{"compound": "In4N3P", "space_group": "Cm", "method": "DFT-LDA", "E_f [eV atom⁻¹]": -0.05}
{"compound": "Zr2InN", "space_group": "P63/mmc", "method": "rev-vdW-DF2", "volume [Å³ per atom]": 17.4}
{"compound": "KRbO₂", "space_group": "Imm2", "method": "DFT (r2SCAN)", "E_f [eV atom⁻¹]": -1.18}
{"compound": "Ta2W3", "space_group": "R-3m", "method": "r²SCAN+SOC", "density of electronic states g(E) within roughly 0.2 eV on either side of the Fermi level [states/eV per atom]": 0.553}
{"compound": "SrCaZn", "space_group": "P4/nmm", "method": "DFT (PBEsol)", "calculated Eg [eV]": 0.00}
{"compound": "BeNaAgSiSe4", "space_group": "I-4", "method": "r²SCAN+D4", "remark": "doubtful: it includes the strain energy of another functional's geometry", "enthalpy of mixing ΔH_mix from the I-4 end members BeAg₂SiSe₄ and BeNa₂SiSe₄ [meV atom⁻¹]": 15.26}
{"compound": "TiW₃CN₃", "space_group": "P-6m2", "method": "WC", "density of electronic states g(E) within roughly 0.2 eV on either side of the Fermi level [states/eV per atom]": 0.267}
{"compound": "Sr₂CN₂F₂", "space_group": "P-3m1", "method": "DFT (PBEsol)", "remark": "doubtful", "hole eff. mass (directional harmonic avg.) [mₑ]": 5.954}